First-principles data

crystal	symmetry	case	functional	result
Lu₂Pb₂O₇	#227	-	HSE	average volume per atom 13.3 A^3/atom
β-V2O5	P21/m	Zr on V's site	the study of a defect in HSE06 (on r2SCAN+rVV10's structures)	donor ionisation energy EC − ED calculated with HSE06 1.90 eV; acceptor transition level of the defect above the valence band maximum (HSE06) 0.99 eV; HSE06-calculated depth ΔE of the deepest defect level from the closer of Ec and Ev 0.99 eV
CsCl-type MnHg	Pm-3m	-	r²SCAN	volumetric mass density 11.62 g cm⁻³; E_compound − E_competing phases 41 meV/atom; crystal binding energy relative to isolated atoms 1.80 eV per atom; electronic DOS g(EF) 0.46 per eV per atom
YInTe2	R-3m	-	r2SCAN+rVV10	modulus of rigidity (G) 22 GPa; Young's modulus 54 GPa
CdCu₂SiTeS₃	#8	-	HSE	computed band gap Eg 1.74 eV
perovskite GaYO₃	-	Cu at an interstitial site (Cuᵢ)	r2SCAN, against HSE06's band edges	donor ionization energy 0.66 eV; deepest defect level measured from the nearest band edge 2.02 eV; acceptor energy level EA measured from the top of the valence band 5.46 eV
Al₂Fe₃La	#65	-	r²SCAN	root-mean-square Fermi speed ⟨v_F²⟩^(1/2) 3.96 10⁵ m/s; ωp (E ∥ a) 3.89 eV; ωp,b 3.91 eV; c-axis plasma frequency 4.35 eV
AgCaPO₄	#63	-	r²SCAN	formation energy from the elements -2.40 eV per atom
In₂ZnSeS₃	#10	-	HSE	computed smallest direct gap 2.17 eV; bandgap calculated with spin–orbit coupling (SOC) 2.10 eV
Bi₁₆SnO₄₀S₇	#1	-	HSE	formation energy from the elements -1.19 eV per atom
chalcopyrite copper aluminium disulphide	#122	neutral Cu-site vacancy (V_Cu)	r2SCAN with the RPA's correction	RPA-corrected copper vacancy formation energy 1.04 eV
Ga₂Zr₂Sc	#127	-	r²SCAN	modulus of rigidity (G) 68 GPa; Young's modulus 167 GPa